crystal & system & method & remark & hydrogen binding energy with respect to interstitial H 5.2 Å into amorphous Al₂O₃ (positive = bound), Fermi level at the valence-band maximum of amorphous InGaZnO₄ [eV] & binding energy (positive if bound) relative to interstitial H 5.2 Å into the amorphous Al₂O₃, Fermi level at mid-gap of amorphous InGaZnO₄ [eV] & EB, positive when bound, relative to interstitial H 5.2 Å deep in amorphous Al₂O₃, EF = E_CBM of amorphous InGaZnO₄ [eV] \\
\hline
oxygen vacancy with incorporated hydrogen near the interface between amorphous Al₂O₃ and the amorphous InGaZnO₄ beneath it & 0.6 Å into the a-Al₂O₃ from interface 1 & hybrid DFT (HSE06) & one site in one model; a lower structure may be missing; the passivant doesn't stay bonded at the defect; its depth differs with its charge; not checked against measurements & 0.17 & 0.17 & 0.17 \\